DFT results

initially bare Cu(110), after adsorbing 8.4 I per nm², 0.72 nm² cell by r2SCAN+rVV10 (remark: a rebuilt layer, which a real surface needn't reach; from a provisional projection) -> initial-state average ICOHP of the back bonds to Cu left unbroken, for surface Cu that gains 1 added I neighbours -0.87 eV, ⟨ICOHP⟩ of intact Cu–Cu backbonds, after modification, surface Cu with 1 added I -0.85 eV